crystal	system	method	remark	harmonic wavenumber (intensity-weighted mean) [cm-1]
otherwise H-covered Si(111)	band of the antisymmetric Ge-H stretch of GeH3 bonded to Si (2 modes per cell) at the reacting site after the step GeH4(g) → GeH3* + H* (at two neighbouring top atoms (bare Si and bare Si)), 1.2 nm² cell	GGA-PBEsol	the product may have lower forms	2086